Task: estimate the r²SCAN+rVV10 result for the etch step (*O)SiF3 + ClF3(g) → *OClF2 + SiF4(g) (ClF3 breaking the last Si-O back bond; once the site has reacted with 1 HF) on (0001) face of alpha-quartz SiO2 bearing 9.7 fluorine atoms per square nanometer (simulation cell of 1.44 nm²) (remark: the saddle covers only a later part of the step).
Answer: Δμ_z per cell (TS − initial surface, z pointing out of the surface) -0.19 e Å

Q: What does r²SCAN ΔSCF on r²SCAN+rVV10 geometries give for an F atom (bonded to Hf of the surface; F-surface Hf 2.01 Å) of reacted NF3 (split into NO (with O from the slab, with no bond to the surface) and 3 × F (on Hf)) on fluorinated monoclinic HfO2(001), with 7.6 bridging F per nm² (coverage 0.95 per nm²) (remark: its lab check passed, but had no case like this; one of several forms of this termination; the surface is metastable, as it has a lower form; other products may be lower)?
A: The F 1s binding energy (referenced to the vacuum level of the adsorbate-free surface, calibrated to one measured line) is 689.77 eV.